r2SCAN run on rock salt ZnO with Se on 8.33% of the anion sites, Zn48O44Se4 periodic cell, no epitaxial constraint, relaxed lattice (remark: the same calculation in r2SCAN+rVV10 missed its lab check) finished: ΔE relative to wurtzite = 284.6 meV per formula unit
LDA run on AlN in the flat-layer P6_3/mmc-type hexagonal structure (planarity imposed), with Ca on 16.7% and Sn on 16.7% of cation sites, stress-free, Al32Ca8Sn8N48 SQS supercell, one configuration (remark: not checked against measurements) finished: ΔE relative to wurtzite = 204.0 meV per formula unit
r2SCAN+rVV10 run on (Sr, Ti)-codoped AlN in the rocksalt structure (12.5% and 12.5% of cation sites, respectively), stress-free, Al36Sr6Ti6N48 SQS supercell, one configuration (remark: this method missed its lab check) finished: ΔE relative to wurtzite = 357.7 meV per formula unit
LDA run on layered hexagonal ZnS, held flat, fully relaxed cell (remark: not checked against measurements) finished: ΔE relative to wurtzite = 361.6 meV per formula unit
PBEsol run on layered hexagonal (held flat) GaN with Ca on 8.33% of the cation sites and Sn on 8.33% of the cation sites, stress-free, one quasi-random Ga40Ca4Sn4N48 cell (remark: not checked against measurements) finished: ΔE relative to wurtzite = 367.7 meV per formula unit
r2SCAN+rVV10 run on layered hexagonal (held flat) ZnO with Li on 4.17% of the cation sites and compensating vacancies on 2.08% of the O sites, stress-free, one quasi-random Zn46Li2O47 cell (remark: not checked against measurements) finished: ΔE relative to wurtzite = 86.3 meV per formula unit
r2SCAN+rVV10 run on Al0.67Sc0.33N in the flat-layer P6_3/mmc-type hexagonal structure (planarity imposed), with Mg on 4.17% and Hf on 4.17% of cation sites, stress-free, Al28Sc16Hf2Mg2N48 SQS supercell, one configuration (remark: not checked against measurements) finished: ΔE relative to wurtzite = 45.8 meV per formula unit
r2SCAN run on Li+Y co-substituted ZnO in the zinc blende structure (cation site fractions: Li 4.17%, Y 4.17%), stress-free, Zn44Li2Y2O48 SQS supercell, one configuration (remark: not checked against measurements) finished: ΔE relative to wurtzite = 30.9 meV per formula unit
HSE06 on r2SCAN+rVV10 geometries run on (Ca, Sn)-codoped GaN in the rocksalt structure (4.17% and 4.17% of cation sites, respectively), stress-free, Ga44Ca2Sn2N48 SQS supercell, one configuration (remark: the same calculation in r2SCAN+rVV10 missed its lab check) finished: ΔE relative to wurtzite = 851.0 meV per formula unit
r2SCAN run on (Li, Ta)-codoped GaN in the rocksalt structure (8.33% and 8.33% of cation sites, respectively), stress-free, Ga40Li4Ta4N48 SQS supercell, one configuration (remark: the same calculation in r2SCAN+rVV10 missed its lab check) finished: ΔE relative to wurtzite = 588.5 meV per formula unit
LDA run on GaN in the flat-layer P6_3/mmc-type hexagonal structure (planarity imposed), with Zn on 12.5% and Ge on 12.5% of cation sites, stress-free, Ga36Zn6Ge6N48 SQS supercell, one configuration (remark: not checked against measurements) finished: ΔE relative to wurtzite = 443.2 meV per formula unit
LDA run on (Si, C)-codoped rock-salt Al0.75Sc0.25N with 4.17% of the cations replaced by Si and 4.17% of the anions by C, stress-free, Al34Sc12Si2C2N46 SQS supercell, one configuration (remark: the same calculation in r2SCAN+rVV10 missed its lab check) finished: ΔE relative to wurtzite = 100.1 meV per formula unit
PBEsol run on (Li, Hf)-codoped AlN in the rocksalt structure (12.5% and 25% of cation sites, respectively), stress-free, Al30Hf12Li6N48 SQS supercell, one configuration (remark: the same calculation in r2SCAN+rVV10 missed its lab check) finished: ΔE relative to wurtzite = 4.5 meV per formula unit
HSE06 on r2SCAN+rVV10 geometries run on rock salt AlN with Be on 12.5% of the cation sites and Ti on 12.5% of the cation sites, stress-free, one quasi-random Al36Be6Ti6N48 cell (remark: the same calculation in r2SCAN+rVV10 missed its lab check) finished: ΔE relative to wurtzite = 223.9 meV per formula unit
HSE06 on r2SCAN+rVV10 geometries run on AlN in the flat-layer P6_3/mmc-type hexagonal structure (planarity imposed), with Li on 2.08% and Si on 4.17% of cation sites, stress-free, Al45Si2LiN48 SQS supercell, one configuration (remark: not checked against measurements) finished: ΔE relative to wurtzite = 214.9 meV per formula unit
PBEsol run on (Si, C)-codoped rock-salt Al0.75Sc0.25N with 2.08% of the cations replaced by Si and 2.08% of the anions by C, stress-free, Al35Sc12SiCN47 SQS supercell, one configuration (remark: the same calculation in r2SCAN+rVV10 missed its lab check) finished: ΔE relative to wurtzite = 97.0 meV per formula unit
HSE06 on r2SCAN+rVV10 geometries run on GaN in the flat-layer P6_3/mmc-type hexagonal structure (planarity imposed), with Sr on 4.17% and Si on 4.17% of cation sites, stress-free, Ga44Sr2Si2N48 SQS supercell, one configuration (remark: not checked against measurements) finished: ΔE relative to wurtzite = 491.4 meV per formula unit
HSE06 on r2SCAN+rVV10 geometries run on rock salt ZnO with Ce on 2.08% of the cation sites and compensating vacancies on 2.08% of the cation sites, stress-free, one quasi-random Zn46CeO48 cell (remark: the same calculation in r2SCAN+rVV10 missed its lab check) finished: ΔE relative to wurtzite = 231.0 meV per formula unit
r2SCAN run on layered hexagonal (held flat) GaN with Zn on 4.17% of the cation sites and Sn on 4.17% of the cation sites, stress-free, one quasi-random Ga44Zn2Sn2N48 cell (remark: not checked against measurements) finished: ΔE relative to wurtzite = 467.5 meV per formula unit
HSE06 on r2SCAN+rVV10 geometries run on Zn+Ti co-substituted Al0.75Sc0.25N in the zinc blende structure (cation site fractions: Zn 8.33%, Ti 8.33%), stress-free, Al28Sc12Ti4Zn4N48 SQS supercell, one configuration (remark: not checked against measurements) finished: ΔE relative to wurtzite = 102.8 meV per formula unit
HSE06 on r2SCAN+rVV10 geometries run on B+Lu co-substituted AlN in the zinc blende structure (cation site fractions: B 16.7%, Lu 16.7%), stress-free, Al32B8Lu8N48 SQS supercell, one configuration (remark: not checked against measurements) finished: ΔE relative to wurtzite = 60.7 meV per formula unit
HSE06 on r2SCAN+rVV10 geometries run on layered hexagonal (held flat) GaN with Mg on 12.5% of the cation sites and Mo on 4.17% of the cation sites, stress-free, one quasi-random Ga40Mg6Mo2N48 cell (remark: not checked against measurements) finished: ΔE relative to wurtzite = 336.6 meV per formula unit
LDA run on Sr+Ge co-substituted GaN in the zinc blende structure (cation site fractions: Sr 16.7%, Ge 16.7%), stress-free, Ga32Sr8Ge8N48 SQS supercell, one configuration (remark: not checked against measurements) finished: ΔE relative to wurtzite = 39.7 meV per formula unit
LDA run on B1-phase GaN with Cr occupying 4.17% of cation sites, stress-free, Ga46Cr2N48 SQS supercell, one configuration (remark: the same calculation in r2SCAN+rVV10 missed its lab check) finished: ΔE relative to wurtzite = 776.1 meV per formula unit